Computed values

ClF₂Ho (space group P4₂/mnm), U: 5, valence: 3
functional: r2SCAN+U, with Ho³⁺ and U = 5 eV
position of the highest filled 4f level by r2SCAN+U: -2.4 eV
position of the lowest empty 4f level by r2SCAN+U: 5.2 eV